Simulation summary

Ca2CoPtN in P4/mmm by HSEsol → second-order elastic constant C33 379.0 GPa, second-order elastic constant C44 34.14 GPa, Voigt-Reuss-Hill Poisson ratio ν_VRH 0.284, longitudinal wave velocity of the polycrystalline aggregate 4.953 km s⁻¹, transverse sound velocity vt of the polycrystalline aggregate 2.721 km s⁻¹, Debye temperature from elastic constants 352.5 K
ScPd8 in I4/mmm by DFT (PBEsol) → second-order elastic constant C33 233.4 GPa, second-order elastic constant C44 93.72 GPa, Voigt-Reuss-Hill Poisson ratio ν_VRH 0.347, longitudinal wave velocity of the polycrystalline aggregate 4.949 km s⁻¹, transverse sound velocity vt of the polycrystalline aggregate 2.395 km s⁻¹, Debye temperature from elastic constants 325.8 K
RuNi3Al4 in P4/mmm by DFT (PBEsol) → second-order elastic constant C33 263.6 GPa, second-order elastic constant C44 130.8 GPa, Voigt-Reuss-Hill Poisson ratio ν_VRH 0.276, longitudinal wave velocity of the polycrystalline aggregate 6.902 km s⁻¹, transverse sound velocity vt of the polycrystalline aggregate 3.838 km s⁻¹, Debye temperature from elastic constants 554.1 K
B3Al3As2Sb4 in P3m1 by r2SCAN meta-GGA → second-order elastic constant C33 202.3 GPa, second-order elastic constant C44 35.34 GPa, Voigt-Reuss-Hill Poisson ratio ν_VRH 0.269, empirically predicted hardness HV 5.783 GPa, longitudinal wave velocity of the polycrystalline aggregate 5.072 km s⁻¹, transverse sound velocity vt of the polycrystalline aggregate 2.853 km s⁻¹
YCo2Al2 in I4/mmm by DFT (PBEsol) → second-order elastic constant C33 185.4 GPa, second-order elastic constant C44 39.79 GPa, Voigt-Reuss-Hill Poisson ratio ν_VRH 0.358, longitudinal wave velocity of the polycrystalline aggregate 5.680 km s⁻¹, transverse sound velocity vt of the polycrystalline aggregate 2.669 km s⁻¹, Debye temperature from elastic constants 358.0 K
Ir2Ni2GeSi in P4mm by r2SCAN meta-GGA → second-order elastic constant C33 389.1 GPa, second-order elastic constant C44 53.10 GPa, Voigt-Reuss-Hill Poisson ratio ν_VRH 0.380, longitudinal wave velocity of the polycrystalline aggregate 5.005 km s⁻¹, transverse sound velocity vt of the polycrystalline aggregate 2.205 km s⁻¹, Debye temperature from elastic constants 317.6 K
Ni2AgCu3 in P4/mmm by r2SCAN meta-GGA → second-order elastic constant C33 163.7 GPa, second-order elastic constant C44 96.41 GPa, Voigt-Reuss-Hill Poisson ratio ν_VRH 0.397, longitudinal wave velocity of the polycrystalline aggregate 4.704 km s⁻¹, transverse sound velocity vt of the polycrystalline aggregate 1.943 km s⁻¹, Debye temperature from elastic constants 285.6 K
Nb4Zn3 in P6/mmm by DFT (PBEsol) → second-order elastic constant C33 326.3 GPa, second-order elastic constant C44 86.82 GPa, Voigt-Reuss-Hill Poisson ratio ν_VRH 0.256, longitudinal wave velocity of the polycrystalline aggregate 5.972 km s⁻¹, transverse sound velocity vt of the polycrystalline aggregate 3.421 km s⁻¹, Debye temperature from elastic constants 451.6 K